DFT results

crystal & case & theory & remark & result \\
\hline
monolayer WS$_{2}$ with an adsorbed Ta_2 cluster & lowest form found, unreacted with the surface & HSE06+D3(BJ)//r²SCAN+rVV10 & the same calculation in r2SCAN+rVV10 missed its lab check; a much lower form may have been missed; rests on an intact structure that is metastable against reacting with the surface & binding energy per atom against isolated adatoms (positive if bound) 1.23 eV; energy to detach one atom as an isolated adatom 2.45 eV; binding energy per atom against free atoms (positive if bound) 3.52 eV \\
a 6-atom Ti cluster on Si(111), with one CH3 on each top Si atom & lowest form found, unreacted with the surface & rev-vdW-DF2 & the same calculation in r2SCAN+rVV10 missed its lab check; an atom lies within the surface; may include a change of the surface itself; includes the cost of raising sunken adatoms to the surface; rests on an intact structure that is metastable against reacting with the surface & binding energy per atom against isolated adatoms (positive if bound) 0.68 eV; energy to detach one atom as an isolated adatom 1.46 eV \\
Co_2/α-cristobalite SiO$_{2}$(101), F coverage 4.9 per nm² & lowest form found, unreacted with the surface & rev-vdW-DF2 & the same calculation in r2SCAN+rVV10 missed its lab check; the flat form isn't level & binding energy per atom against isolated adatoms (positive if bound) 1.44 eV; energy to detach one atom as an isolated adatom 2.88 eV; energy per atom relative to the bulk metal 3.58 eV; binding energy per atom against free atoms (positive if bound) 1.59 eV \\
a 6-atom Al cluster on Ir(111) & lowest form found, unreacted with the surface & RPBE & the same calculation in r2SCAN+rVV10 missed its lab check & binding energy per atom against isolated adatoms (positive if bound) 0.23 eV; energy per atom relative to the bulk metal -1.01 eV; binding energy per atom against free atoms (positive if bound) 4.17 eV; energy to split into adsorbed clusters of 4 and 2 atoms 0.66 eV; energy to split into adsorbed clusters of 3 and 3 atoms 0.35 eV \\
W(110)-supported Ni3 cluster & lowest form found, unreacted with the surface & RPBE & the same calculation in r2SCAN+rVV10 missed its lab check & binding energy per atom against isolated adatoms (positive if bound) 0.13 eV; energy to detach one atom as an isolated adatom 0.23 eV; energy per atom relative to the bulk metal -0.31 eV; binding energy per atom against free atoms (positive if bound) 4.44 eV \\
monolayer MoS$_{2}$ with an adsorbed Rh_5 cluster & lowest form found, unreacted with the surface & rev-vdW-DF2 & the same calculation in r2SCAN+rVV10 missed its lab check & binding energy per atom against isolated adatoms (positive if bound) 0.74 eV; energy to detach one atom as an isolated adatom 0.93 eV; energy per atom relative to the bulk metal 2.10 eV; binding energy per atom against free atoms (positive if bound) 4.01 eV \\
Mo_6/θ-TaN(0001) with 1 ML NH occupying the next N sites & lowest form found, unreacted with the surface & r²SCAN+rVV10 & this method missed its lab check; a larger cell may hold a lower, longer shape; rests on an intact structure that is metastable against reacting with the surface; the program warned about an electronic state; the slab's magnetism may be an artefact; an idealized termination & binding energy per atom against isolated adatoms (positive if bound) 0.77 eV; energy per atom relative to the bulk metal 2.46 eV; binding energy per atom against free atoms (positive if bound) 3.53 eV; energy to split into adsorbed clusters of 4 and 2 atoms 1.81 eV; energy to split into adsorbed clusters of 3 and 3 atoms 1.44 eV \\
supported Mo_2 cluster on bare RuO$_{2}$(110) & lowest form found, unreacted with the surface & RPBE & the same calculation in r2SCAN+rVV10 missed its lab check; a much lower form may have been missed; rests on an intact structure that is metastable against reacting with the surface; the slab's magnetism may be an artefact; a cluster changed between flat and heaped in this method & binding energy per atom against isolated adatoms (positive if bound) 0.44 eV; energy to detach one atom as an isolated adatom 0.89 eV; energy per atom relative to the bulk metal 1.46 eV; binding energy per atom against free atoms (positive if bound) 4.20 eV \\
adsorbed Rh2 cluster on the basal plane of monolayer 1T-HfS$_{2}$ & lowest form found, including any reaction with the surface & rev-vdW-DF2 & the same calculation in r2SCAN+rVV10 missed its lab check; it reacts with the surface, and a lower structure may well be missing & binding energy per atom against isolated adatoms (positive if bound) 0.62 eV; energy per atom relative to the bulk metal 0.83 eV; binding energy per atom against free atoms (positive if bound) 5.28 eV \\
Cu(111)-supported Pt3 cluster & lowest form found, unreacted with the surface & r²SCAN+rVV10 & this method missed its lab check & binding energy per atom against isolated adatoms (positive if bound) 0.47 eV; energy to detach one atom as an isolated adatom 0.90 eV; energy per atom relative to the bulk metal 0.91 eV; binding energy per atom against free atoms (positive if bound) 5.20 eV \\
monolayer WSe$_{2}$ with an adsorbed Au_6 cluster & lowest form found, unreacted with the surface & PBEsol & the same calculation in r2SCAN+rVV10 missed its lab check & binding energy per atom against isolated adatoms (positive if bound) 1.48 eV; energy to detach one atom as an isolated adatom 2.43 eV; energy per atom relative to the bulk metal 1.24 eV; binding energy per atom against free atoms (positive if bound) 2.49 eV; energy to split into adsorbed clusters of 4 and 2 atoms 1.93 eV; energy to split into adsorbed clusters of 3 and 3 atoms 2.90 eV \\
6-atom Mo cluster on bare C54-TiSi2(001) & lowest form found, unreacted with the surface & PBEsol & the same calculation in r2SCAN+rVV10 missed its lab check; rests on an intact structure that is metastable against reacting with the surface; the thin slab distorts; the surface is metastable, as it has a lower form & binding energy per atom against isolated adatoms (positive if bound) 0.86 eV; energy to detach one atom as an isolated adatom 0.72 eV; energy per atom relative to the bulk metal 1.24 eV; binding energy per atom against free atoms (positive if bound) 5.88 eV; energy to split into adsorbed clusters of 4 and 2 atoms 0.77 eV; energy to split into adsorbed clusters of 3 and 3 atoms 1.60 eV \\